Simulation summary

Calculations on the reaction C3H7Cl2Si* + H* → C3H8 + Cl2Si* at a full inhibitor layer of trichloro(propyl)silane (bound by Si(nPr)Cl3 + H* → SiC3H7Cl2* + HCl; 2.7 per nm²) on amorphous Al2O3 with 7.2 OH per nm² (1.11 nm² cell) with transition-state theory on rev-vdW-DF2//r2SCAN+rVV10 (remark: r2SCAN+rVV10 missed its lab check on layers' densities and losses; a lower path may exist; one patch of a glass that a learned potential made; the loss may only thin the layer; the saddle may be that of another motion; the slab has a lower form; with estimated vibrations) yield a log10(net TOF / s⁻¹) at 150 °C, without competing reactions of -13.8, a log10(net TOF / s⁻¹) at 250 °C, without competing reactions of -8.8, a log10(net TOF / s⁻¹) at 350 °C, without competing reactions of -5.4 and a log10(net TOF / s⁻¹) at 450 °C, without competing reactions of -2.9. Calculations on the reaction Mo(CO)6 → Mo(CO)5* + CO at a full inhibitor layer of bis(dimethylamino)dimethylsilane (bound by SiMe2(NMe2)2 + H* → SiC4H12N* + C2H7N; 2.1 per nm²) on amorphous SiO2 with 4.1 OH per 100 Å² of surface (cell footprint 1.45 nm², gas pressure set to 10 Pa) with transition-state theory on optB88-vdW//r2SCAN+rVV10 (remark: not checked against measurements; one patch of a glass that a learned potential made; the slab has a lower form; with estimated vibrations) yield a log10(net TOF / s⁻¹) at 150 °C, without competing reactions of -10.7, a log10(net TOF / s⁻¹) at 250 °C, without competing reactions of -8.6 and a log10(net TOF / s⁻¹) at 350 °C, without competing reactions of -7.2. Calculations on the reaction Hf(NMe2)4 → HfC8H24N4(H)* (in which the surface's O-H bond parts, with what it took from the surface in brackets; Hf(NMe2)4 = tetrakis(dimethylamido)hafnium) at a full inhibitor layer of (diethylamino)trimethylsilane (bound by SiMe3(NEt2) + H* → SiC3H9* + C4H11N; 2.5 per nm²), less one molecule per cell, on amorphous HfO2 with 6.7 OH per 100 Å² of surface (cell footprint 1.19 nm², gas pressure set to 10 Pa) with transition-state theory on HSE06-D3(BJ)//r2SCAN+rVV10 (remark: not checked against measurements; a product has no bond to the surface, and might desorb; one patch of a glass that a learned potential made; the product can fall back, so it assumes a further step that takes 1 s; with estimated vibrations) yield a log10(net TOF / s⁻¹) at 150 °C, without competing reactions of -11.6, a log10(net TOF / s⁻¹) at 250 °C, without competing reactions of -13.4 and a log10(net TOF / s⁻¹) at 350 °C, without competing reactions of -14.6. With transition-state theory on r2SCAN+rVV10, we obtain for the reaction Zr(NMe2)4 → Zr(NMe2)3* + NMe2* (Zr(NMe2)4 = tetrakis(dimethylamido)zirconium) on bare Ru(0001) (1.01 nm² cell, gas at 10 Pa) (remark: this method missed its lab check on sticking probabilities; crowded by its periodic images; the product can fall back, so it assumes a further step that takes 1 s; with estimated vibrations) a log10(net TOF / s⁻¹) at 150 °C, without competing reactions of 0.7, a log10(net TOF / s⁻¹) at 250 °C, without competing reactions of 0.5, a log10(net TOF / s⁻¹) at 350 °C, without competing reactions of 0.4 and a log10(net TOF / s⁻¹) at 450 °C, without competing reactions of 0.3. With transition-state theory on r2SCAN+rVV10, we obtain for the reaction Ru(C6H6)(chd·H)* + H2 → RuH(C6H6)* + chd·H2 on amorphous Si3N4 with 4.3 NH2 and 4.3 NH per nm², carrying the product of N-H* + Ru(C6H6)(chd) → N-Ru(C6H6)(chd·H)* (cell footprint 1.16 nm², gas pressure set to 10 Pa) (remark: not checked against measurements; a lower path may exist; a spin crossing wasn't calculated; its edge-sharing tetrahedra may be unusually reactive; one patch of a glass that a learned potential made; other bonds change too; the precursor's own reaction is doubtful; the product can fall back, so it assumes a further step that takes 1 s; the slab has a lower form; with estimated vibrations) a log10(net TOF / s⁻¹) at 150 °C, without competing reactions of -5.0, a log10(net TOF / s⁻¹) at 250 °C, without competing reactions of -6.1, a log10(net TOF / s⁻¹) at 350 °C, without competing reactions of -5.3 and a log10(net TOF / s⁻¹) at 450 °C, without competing reactions of -3.5. Calculations on the reaction HfCp(NMe2)3 → Hf(C5H5)(NMe2)2* + NMe2* (HfCp(NMe2)3 = (cyclopentadienyl)tris(dimethylamido)hafnium) at a full inhibitor layer of ethanol (bound by EtOH → C2H5O* + ½ H2; 6.7 per nm²) on bare W(110) (1.48 nm² cell, gas at 10 Pa) with transition-state theory on optB88-vdW//r2SCAN+rVV10 (remark: not checked against measurements; from a constrained structure, not a true saddle; the final products' energy is unknown; the inhibitors move aside, over an unknown barrier; with estimated vibrations) yield a log10(net TOF / s⁻¹) at 150 °C, without competing reactions of -59.9, a log10(net TOF / s⁻¹) at 250 °C, without competing reactions of -49.8 and a log10(net TOF / s⁻¹) at 350 °C, without competing reactions of -43.0.